Calculated properties

orthorhombic La3Rh2Al9 in Immm
functional: r2SCAN
volume: 20.0 Å³ per atom